Calculated properties

## monoclinic MgCd4STe4 (010) (Cm, #8), 4.6 Å slab
LDA results
electron affinity: 3.53 eV

## cubic PtBiTe (001) (P2_13, #198), 10.2 Å slab
PBE results
mean density of states in a window of roughly ±0.2 eV centred on EF: 0.479 states/eV per atom